Formula & Space group & System & Method & Remark & Result & experimental value \\
\hline
InAu & R-3m & - & PBEsol & - & heat of formation -0.14 eV per atom & InAu (phase not stated): formation enthalpy = -10.8 kcal/mol (298.15 K) \\
PtAu & R-3m & - & EAM (force field) & - & bulk modulus K 175 GPa & - \\
InZnCuSb2 & Pmmm & at 3 GPa & PBE & doubtful & N(EF) 0.424 states/eV per atom & - \\
ordered Mg0.5Zn0.5O & Pmc2_1 & -0.8% uniaxial strain along [100] & PET-MAD-S 1.6 (machine-learned potential) & - & mean atomic volume 11.8 Å3/atom & - \\
Ni4La3SmSi4 & P4mm & - & PBE & - & mean atomic volume 19.7 Å3/atom & - \\
BaI2 (barium diiodide) & P-62m & - & PBEsol+D3(BJ) & - & relative energy E_rel (reference: Pnma structure) -1.35 meV/atom & - \\
L12 FeNi3 & - & - & RPBE & - & net spin moment 1.23 μB/atom & saturation moment per atom = 1.2 μB (Cu3Au type, 0 K, ordered state) \\
CuPt2Co & R-3m & - & EAM (force field) & - & mean atomic volume 12.9 Å3/atom & - \\